Computed values

| Crystal | Case | Method | Remark | Post-adsorption work function φ [eV] |
|---|---|---|---|---|
| clean Mo(110) surface | reacted tricarbonyl(2,3-dimethylbutadiene)ruthenium (split into C8H10O2Ru (on Mo) and CO (on Mo)), coverage 0.89 per nm² | r2SCAN on r2SCAN+rVV10 geometries | other products may be lower | 4.05 |